DFT results

## an O vacancy with added H near the interface of orthorhombic HfO2(100) on amorphous SiO2, 0.3 Å into the orthorhombic HfO2 from interface 1
r2SCAN results
remark: one site in one model; a metastable level in HSE06; the passivant doesn't stay bonded at the defect; includes a wider rearrangement of the stack; its depth differs with its charge; the same calculation in HSE06 missed its lab check
trap energy above the o-HfO₂ valence band maximum, 0/-1 transition: 2.62 eV